First-principles data

| formula | symmetry | functional | energy of the cheapest swap of two unlike atoms [eV] |
|---|---|---|---|
| half-Heusler MnIrSb | F-43m | r²SCAN | 1.56 |
| HgBeSe2 | I-42d | HSE | 0.76 |
| tetragonal Ga1 Mn3 | I4/mmm, #139 | r²SCAN | 0.79 |
| tetragonal Mn1 Pd4 | I4/m, #87 | r²SCAN | 0.20 |